DFT results

shorted BaTiO3-based FeCAP (P4mm phase, (001) orientation) with Pd(001) electrodes, 17 cation planes thick, ending in BaO, fcc Pd strained to fit the film, abrupt single-domain model / RPBE on r2SCAN+rVV10 geometries (remark: not checked against measurements) / out-of-plane electric field Ez inside the film (negative if antiparallel to P): -0.8 MV/cm
Si, pair made of substitutional Te and C at an interstitial site, charge +2, C1 symmetry, local vibrational mode: the 3rd highest of 5, mostly of atoms other than the defect's C / RPBE at r2SCAN's lattice / ω_harm (64-site cell, 1 k-point): 551 1/cm
alpha-Al2O3, Sb substitutional on Al, charge -1, spin 1/2, about C3 symmetry, nucleus: Al with 6 O at 1.90 to 1.94 Å, 3.13 Å from the atom with the most spin / DD-PBE0 on HSE06 geometries (remark: the isotropic part lacks core polarization) / isotropic component of the aluminum-27 hyperfine interaction: -4.64 MHz / axial part b of the aluminum-27 hyperfine interaction (A∥ = A_iso + 2b): 0.52 MHz
B replacing Si at the (111) twin boundary in NiSi with the MnP structure, solute at the most compressed Si site of the GB, 1 atom per 1.14 nm² / DFT-r2SCAN (remark: not checked against measurements) / solute segregation energy, referenced to a substitutional site in bulk NiSi (negative values favour segregation): -0.14 eV
reaction CNH* → NH* + C* on N-terminated ε-TaN(10-11) / RPBE//rev-vdW-DF2 / Ea from the adsorbed reactant: 1.42 eV
[MoO2(C3H3O4)(OH)(H2O)] = [MoO2(C3H2O4)(OH)(H2O)]⁻ + H⁺ in aqueous solution, ligand, in any protonation state: malonate / ωB97M-V/SMD//B3LYP-D4 with 12 explicit outer waters (remark: this method missed its lab check; the method's mean absolute error on like measurements is 1.6 log units) / pK_a at 25 °C: -0.4 / standard Gibbs energy of reaction (ΔrG°) at 25 °C: -2.2 kJ mol⁻¹
gas-phase ligand exchange Ir(MeCp)(cod) + Al(CH3)3 → Ir(CH3)(cod) + Al(MeCp)(CH3)2, cod: 1,5-cyclooctadiene / ωB97X-D3(BJ) / ΔS‡ (298 K, 1 bar, singlet path, vs. separated reactants): -206.3 J/(mol K) / vibrational zero-point component of Δ‡H on the singlet PES referenced to the separated reactants: 8.2 kJ mol⁻¹
GaN, pair made of an O substitutional on N and interstitial N, lowest formation energy configuration for each q / DFT-HSE06 (remark: not checked against measurements) / V_rel (q = 0): 10.4 Å3 / dE_f/dε for biaxial strain in the (001) plane, tension positive, q = 0: -105 meV/% / strain derivative of the defect formation energy for uniaxial stress along [100] (tensile strain positive), charge state 0, minimum over defect orientations: -54 meV/% / rate of change of the formation energy with uniaxial-stress tensile strain along [100], q = 0, highest value over orientations: 1 meV/%
an O vacancy in amorphous In-Ga oxide (In:Ga = 1:1), 180-atom sample no. 5, Fermi level at the conduction band minimum, against ½O2 / HISS (remark: a learned potential made the glass; not checked against measurements) / E_f at the most stable site (q = +2): 3.37 eV / E_f at the most stable site (q = 0): 3.01 eV
a-Si3N4 surface bearing 4.3 NH2 groups and 4.3 NH groups per nm², reaction [CHO2]* + Mo(CO)6 → [CHO2]Mo(CO)5* + CO at a full inhibitor layer of HCOOH (bound by HCOOH + NH2* → CHO2* + NH3; 4.3 per nm²), less one molecule per cell,, 1.16 nm² supercell, gas pressure 10 Pa / transition-state theory on optB88-vdW//r2SCAN+rVV10 (remark: not checked against measurements; its edge-sharing tetrahedra may be unusually reactive; one patch of a glass that a learned potential made; the slab has a lower form; with estimated vibrations) / log₁₀ of the net reaction rate per surface site (s⁻¹) at 150 °C, side reactions ignored: -5.6 / log₁₀ of the net reaction rate per surface site (s⁻¹) at 250 °C, side reactions ignored: -4.4 / log₁₀ of the net reaction rate per surface site (s⁻¹) at 350 °C, side reactions ignored: -3.6
gas-phase reaction NiI2 + NH3 → NiI(NH2) + HI / ωB97M(2)//PBE0-D3(BJ) (remark: not checked against measurements; the saddle lies below the separated products; the barrier from the reactants' complex may be much higher) / HTS − ΣH(separated reactants) at 298 K, one step: 85.9 kJ mol⁻¹
amorphous HfO2 with 6.7 OH per nm², surface O atom (bonded to 3 Hf; 3.9 Å below the adsorbate-free surface's top heavy atom) beside reacted MoOCl4 (split into Cl3MoO (on O) and Cl (on Hf)), coverage 0.84 per nm² / r2SCAN+rVV10 (remark: one small patch, and a learned potential made the glass; other products may be lower) / smallest bond length d(O–Hf): 2.00 Å / longest O–Hf bond length: 2.16 Å
methylated amorphous SiO2 (a model of SiOCH), with 2.8 Si-CH3 and 1.4 OH per nm², carrying the product of O-H* + RuCpEt(CO)2 → O-RuEt(CO)2* + CpH, reaction RuEt(CO)2* + H2 → RuH(CO)2* + C2H6, 1.45 nm² supercell, gas pressure 10 Pa / transition-state theory on HSE06-D3(BJ)//r2SCAN+rVV10 (remark: not checked against measurements; one patch of a glass that a learned potential made; the adsorbed molecule has a nearly broken bond; the slab may have a lower form) / Ea(from adsorbed state, 250 °C) in the Arrhenius rate law: 0.11 eV / log10(k/s⁻¹) from the adsorbed state at 250 °C: 11.4
the gas-phase reaction Si(nBu)F3 → SiF3 + nBu / a collision-limit estimate on PBE0-D3(BJ) (remark: not checked against measurements) / upper limit of log10 k∞ (k∞ in s⁻¹) at 200 °C: -23.5 / upper limit of log10 k∞ (k∞ in s⁻¹) at 300 °C: -15.9 / upper limit of log10 k∞ (k∞ in s⁻¹) at 400 °C: -10.5
bond-breaking step NH3* → NH2* + hydrogen adatom on ruthenium (10-15) with a preadsorbed C2H5 density of 5.9 nm⁻², A = 1.35 nm² / harmonic transition-state theory on RPBE//rev-vdW-DF2 (remark: the layer has a lower arrangement that the search missed; the layer rearranges into a higher form than its reference, and a lower one may exist; the search may have missed a lower arrangement of the layer; the reactant is unbound in this method, so this means little) / log10(k1/s⁻¹), forward step, T = 200 °C: 3.8 / log10(k1/s⁻¹), forward step, T = 300 °C: 5.3 / log10(k1/s⁻¹), forward step, T = 400 °C: 6.5
isolated Cu adatom on Nb(110) / RPBE (remark: the same calculation in r2SCAN+rVV10 missed its lab check on barriers) / adatom migration barrier for hopping in the most favorable direction: 0.234 eV
GaN (wurtzite), Li content 8.33% and Si content 16.7% of cation sites, relaxed lattice parameters and positions (zero stress), one Ga36Si8Li4N48 SQS, no configurational averaging / DFT-r2SCAN (remark: not checked against measurements) / static dielectric constant in the c-plane, strain-clamped: 9.72 / static dielectric constant along c at fixed strain: 10.39
RuAl in Pm-3m, no. 221, C bound to the Al vacancy, C coordinated by 4 Ru and 1 Al, vacancy formation energy included, C referenced to diamond and removed Al to elemental Al / r2SCAN+rVV10 on rescaled r2SCAN geometries (remark: not checked against measurements) / solution energy E_sol excluding zero-point energy: 4.00 eV
second intermediate in the aqueous cleavage of the Si-O bond of Si(OH)3-OHf(OH)3 (a cluster model of a silicate of Hf) by acid hydrolysis with H3O⁺, 3 further explicit waters, etchant at 1 mol/L, associative path; at this point: adduct / ωB97M-V/SMD//B3LYP-D4 / Wiberg bond order (WBO) of the silicon–oxygen bond to the leaving group: 0.44 / IAO charge on the central Si atom: 1.88 e / IAO partial charge of the leaving oxygen atom: -0.82 e
dissociation of adsorbed BH3 into adsorbed BH2 and H on Cl-precovered Rh(111) (7.0 Cl atoms per nm²), A = 1.01 nm² / harmonic transition-state theory on rev-vdW-DF2 (remark: this method missed its lab check on clean surfaces' barriers; any barrier to entering the layer is left out) / log10 of the reactive sticking probability at 300 °C, assuming no blocking by the layer: 0.0
amorphous hydrogenated carbon (a-C:H) containing 36 at.% hydrogen (C96H54 model), one Ne atom / PBE0-D3(BJ) on r2SCAN+rVV10 geometries (remark: not checked against measurements; the glass is a bond-switching model) / median lowest-site insertion energy E_ins (5 cells, free-gas reference, negative = bound): -0.09 eV
wurtzite GaN with In on 33.3% of the cation sites, (0001) film at +3% biaxial strain, one quasi-random Ga32In16N48 cell / r2SCAN+rVV10 / crystallographic density: 6.262 g/cm^3 / effective polar phonon wavenumber perpendicular to c: 476 1/cm / effective IR-active phonon frequency for E ∥ c: 467 1/cm
low-density a-InGaZnO4 model with ρ = 4.75 g·cm⁻³, H atom (of a hydroxyl; nearest O at 0.962 and 3.14 Å; its O has Ga at 1.98 Å (which has 4 O), In at 2.32 Å (5 O)) at interstitial H (charge -1; as a hydroxyl; nearest metals Ga at 2.6 Å, In at 2.9 Å, In at 3.0 Å, Ga at 3.8 Å and Zn at 3.8 Å) / HSE06 on r2SCAN geometries (remark: such values missed their lab check, which had only other elements; a learned potential made the glass; metals trap two of the electrons, and in HSE06 such forms are almost never as stable as charge +1) / ²H NMR quadrupolar coupling parameter C_Q: 0.321 MHz / quadrupolar asymmetry: 0.02
two-atom system of uncharged Ge and Cd in free space, lowest-energy electronic solution found, head-on encounter, energy as ECM / scalar-relativistic ωB97M-V (remark: not checked against measurements) / closest-approach distance at 1 eV: 2.061 Å / closest-approach distance at 3 eV: 1.892 Å / closest-approach distance at 10 eV: 1.642 Å / closest-approach distance at 30 eV: 1.389 Å / closest-approach distance at 100 eV: 1.120 Å / closest-approach distance at 300 eV: 0.886 Å
CH3N* → CH2N* + H* on Al/Ni-terminated NiAl(110) / rev-vdW-DF2 / stretched C-H bond length in the TS geometry (bond breaking): 1.63 Å / imaginary frequency of the transition state (magnitude, rigid slab): 783 1/cm / net charge on the adsorbate at the saddle point (Bader partitioning): -1.35 e / ZPVE correction to the forward barrier height: -0.15 eV
gas-phase electron-impact dissociative ionization RuH(PF3)2 + e⁻ → PF3⁺ + RuH(PF3) + 2e⁻ / ωB97M-V//ωB97X-D3(BJ) (remark: not checked against measurements) / 0 K thermochemical threshold energy: 12.89 eV
aqueous B–O bond breaking by the OH⁻ ion in borosilicate glass modeled as the cluster [B(OH)2F-OSiH3]⁻, reactants plus 3 explicit H2O, etchant conc. 1 M, dissociative mechanism / ωB97M-V/C-PCM//B3LYP-D4 (remark: this method missed its lab check; continuum solvation is poor at so high a charge) / G(reactant complex) − G(separated reactants) at 25 °C: 26.1 kJ mol⁻¹ / Gibbs energy of the first transition state relative to the separated reactants (B-O breaks, 25 °C): 74.0 kJ/mol / G(intermediate) − G(separated reactants) at 25 °C (bond cleaved, no new bond in its place): 32.7 kJ mol⁻¹ / Gibbs free energy of TS2 (B–O bond formation and 2 H transfers) relative to the separated reactants at 25 °C: 72.0 kJ mol⁻¹ / Gibbs energy ΔG of the post-reactive complex relative to the reactants at infinite separation (25 °C): 3.7 kJ mol⁻¹
rutile-structured TiO2 with 2 aluminum substituted for titanium and 1 missing oxygen atom per 8 formula units, min-energy config. found, (101) film, 50% of full strain to RuO2 lattice, SG P1, ideal rutile axes / DFT (LDA) (remark: the same calculation in PBEsol on the r2SCAN+rVV10 structure missed its lab check) / aa component of the electronic dielectric tensor: 5.68 / ε∞ along b: 5.63 / ε∞ (E ∥ c): 6.56
aqueous-phase reaction between HCl and Ti(OH)2(OOH)(NHTi(OH)3) producing TiCl(OH)2(OOH) and Ti(OH)3(NH2), 1 M in pure H2O, no dissociation, no explicit solvent waters / ωB97M-V/SMD//B3LYP-D4 (remark: checked against only a few measurements) / ΔG at 25 °C: -83.7 kJ mol⁻¹ / reaction energy (electronic, no ZPE or thermal corrections): -83.5 kJ mol⁻¹
WSe2 (4 layers, stacked AbA BcB CaC AbA), stacking written from the bottom layer up, anion sites capitalized, field-effect doping with two symmetric gates, 300 K electronic temperature, no relaxation upon doping, top vacuum referenced to bottom vacuum, both extrapolated to the midpoint between the two surface atomic planes / r2SCAN+rVV10 (remark: this method missed its lab check) / potential step at a p-type carrier density of 3×10¹³ cm⁻²: -33.7 mV / potential step at a p-type carrier density of 1×10¹³ cm⁻²: -90.5 mV / potential step at a p-type carrier density of 0.3×10¹³ cm⁻²: -125.5 mV / electrostatic potential difference across the undoped stack: -143.7 mV / step in electrostatic potential with 0.3×10¹³ excess electrons per cm²: -120.4 mV / step in electrostatic potential with 1×10¹³ excess electrons per cm²: -77.1 mV
two-atom system of uncharged V and Tc in free space, minimum-energy electronic state among those found / scalar-relativistic r2SCAN / HOMO energy at 0.25 Å: -6.83 eV / HOMO energy at 0.3 Å: -5.30 eV / HOMO energy at 0.35 Å: -5.49 eV / HOMO energy at 0.4 Å: -5.58 eV / HOMO energy at 0.45 Å: -4.59 eV / HOMO energy at 0.5 Å: -2.55 eV
clean (100) facet of TiN, ordered monolayer of the alkyne C10H18 (R-C≡CH → RCC* + ½ H2, R = octyl), Γ = 3.74 molecules nm⁻², 1/cell / rev-vdW-DF2 (remark: this kind of calculation missed its lab check; such changes were mostly too negative) / work function change upon coating: 0.70 eV